DFT results

## NaLiZnS2 in P3m1, temperature: 300
Boltzmann equation in r2SCAN results
mean lattice thermal conductivity at 300 K by the Boltzmann equation in r2SCAN: 3.39 W/(m K)
share of the lattice thermal conductivity that is tunnelling between modes at 300 K by the Boltzmann equation in r2SCAN: 3 %

## TiNbSbO6 in C2
r2SCAN with independent particles and HSE06's gap, at long wavelengths results
long-wave birefringence by independent particles: 0.085
long-wave refractive index by independent particles: 2.36

## L10 iron palladium
DFT-r2SCAN results
bulk modulus: 179 GPa

## I₄MgPo₂Sb₂ in #156
HSE06+D3 results
net magnetic moment: 0.00 μB/atom

## K2PtP in Cmcm
r2SCAN+rVV10 results
net magnetic moment: 0.12 μB/atom

## YThCu4 in Imm2
DFT-r2SCAN results
formation energy: -0.21 eV/atom

## PaSi in Cmcm
DFT-r2SCAN results
energy above competing phases: 42 meV/atom
states at Fermi level: 1.56 per eV per atom

## BeLi₄N₄W in #59
a learned potential, on a structure that the potential relaxed and DFT didn't results
volume by a learned potential, on a structure that it relaxed and DFT didn't: 9.71 Å³ per atom
formation energy by a learned potential, on a structure that it relaxed and DFT didn't: -0.785 eV per atom
energy above rivals by a learned potential, on a structure that it relaxed and DFT didn't: 73 meV per atom